| crystal | symmetry | case | functional | remark | result |
|---|---|---|---|---|---|
| LaYRh4Si4 | P4/mmm | neutral vacant yttrium site, 40-atom cell, μ_i = μ_i(pure element) | r2SCAN+SOC | - | formation energy 4.45 eV |
| MgNiO3 | R-3 | neutral H interstitial, 40-atom cell | r2SCAN | - | largest shift of a host atom 0.359 Å |
| BaHAt | P4/nmm | - | PBEsol | - | volume 28.9 Å³/atom |
| D022 TiAl3 | I4/mmm | As substituting for Al (site 1 of 2), 1 in 27 | r2SCAN+rVV10 | - | density of states within about 0.4 eV of the Fermi level 0.353 states/eV per atom |
| Pd5Sn | C2/m | (110) facet, 10.8 Å thick film | MS1 | - | calculated band gap 0.00 eV |
| Ba3MgO | Pm-3m | tin substituting for magnesium, 1 in every 8 substituted | HISS | - | density of states within about 0.4 eV of the Fermi level 0.690 states/eV per atom |
| Ti2ZnN MAX phase | - | molybdenum substituting for zinc, 1 in every 8 substituted | PBEsol | - | density of states within about 0.4 eV of the Fermi level 0.628 states/eV per atom |
| SrCa2Te3 | Immm | (010) facet, 16.1 Å thick film | HSE03 | - | calculated band gap 2.33 eV |
| Ta5Nb4Pt | P4/mmm | (101) facet, 9.6 Å thick film | vdW-DF-cx | - | work function 3.14 eV |
| ZrTa3Si4C8 | P1 | - | SevenNet-l3i5 (machine-learned potential) | - | formation energy -0.13 eV/atom |
| La4YSe5 | I4/mmm | (110) surface, 6.0 Å film | vdW-DF2 | doubtful: it includes the strain energy of another functional's geometry | surface energy 0.43 J/m2 |
| K3RbCu2Au2Cl4Br8 | P-4m2 | - | PBEsol | doubtful: two programs disagree under PBEsol | electron effective mass 0.18 m_e |
| LaIrAl3 | I4mm | gadolinium substituting for lanthanum, 1 in every 5 substituted | r2SCAN | - | density of states within about 0.4 eV of the Fermi level 0.556 states/eV per atom; spin polarisation near the Fermi level 0.46 %; net spin moment of the cell 7.373 μB; largest spin moment on one atom 7.183 μB |
| GaTaO4 | C2/m | (001) facet, 6.4 Å thick film | SOGGA | - | ionization potential 6.85 eV |
| Sc3Ga | Pm-3m | - | HSE06 | - | density of states within about 0.4 eV of the Fermi level 1.167 states/eV per atom; shear modulus (Hill average) 36.71 GPa; Young's modulus (Hill average) 93.08 GPa; elastic constant C11 101.7 GPa; elastic constant C12 49.36 GPa; elastic constant C44 46.04 GPa |
| TaRuP | Pnma | neutral Ta vacancy, 24-atom cell, from the pure elements | r2SCAN+SOC | doubtful: it includes the strain energy of another functional's geometry | formation energy 2.27 eV |